First-principles data

Formula & Case & Theory & Remark & Core-level W 4f7/2 binding-energy shift (relative to W bonded to 6 F in gaseous WF6, after adding the adsorbate-free surface's work function) [eV] & Initial-state part of the W 4f7/2 shift (relative to W bonded to 6 F in gaseous WF6, after adding the adsorbate-free surface's work function) [eV] & Final-state (screening) part of the W 4f7/2 shift (relative to W bonded to 6 F in gaseous WF6, after adding the adsorbate-free surface's work function) [eV] \\
\hline
bare Mo(110) & W atom (in ClW; bonded to Cl, and to 4 Mo of the surface) of reacted WCl5 (split into ClW (on Mo) and 4 × Cl (on Mo)), coverage 0.89 per nm² & r2SCAN ΔSCF on r2SCAN+rVV10 geometries & not checked against measurements; other products may be lower; less sure for a transition metal in a compound & -10.29 & -5.98 & -4.31 \\